Computed values

We ran MACE-MPA-0 (machine-learned potential) on Yb3LuO4Cl4 (Pm) (remark: doubtful: it includes the strain energy of another functional's geometry) and found that its energy of mixing from YbOCl and LuOCl in the R-3m structure is -11.92 meV/atom.